Compound & Case & Method & Remark & Result \\
\hline
low-cristobalite SiO₂(101) carrying 4.9 single (Q³) SiOH groups per 100 Å² & reaction O-SiH2Me* + H2O → O-SiHMe(OH)* + H2 (co-reactant's ligand exchange; following O-H* + SiH3Me → O-SiH2Me* + H2; the grafted Si is bonded to one O of the surface), 1.63 nm² cell & transition-state theory on rev-vdW-DF2//r²SCAN+rVV10 & r2SCAN+rVV10 missed its lab check on barriers & log10 of the rate constant of crossing the barrier in s⁻¹ (from the adsorbed state, 300 °C) 0.0; log10 of the rate constant of crossing the barrier in s⁻¹ (from the adsorbed state, 400 °C) 1.4 \\
adsorbate-free β-Si₃N₄(0001) & etch step CHF3(g) → CHF (on 1 N) + 2 F (each on 1 Si), with the surface's Si-N parted, and Si-N and Si-N formed (CHF3 breaking its C-F bond), 1.50 nm² cell & transition-state theory on rev-vdW-DF2//r²SCAN+rVV10 & not checked against measurements; the surface is metastable, as it has a lower form & log10 of the rate constant of crossing the barrier in s⁻¹ (from the start of the path, 25 °C) 11.0; log10 of the rate constant of crossing the barrier in s⁻¹ (from the start of the path, 250 °C) 11.8; log10 of the rate constant of crossing the barrier in s⁻¹ (from the start of the path, 600 °C) 12.2 \\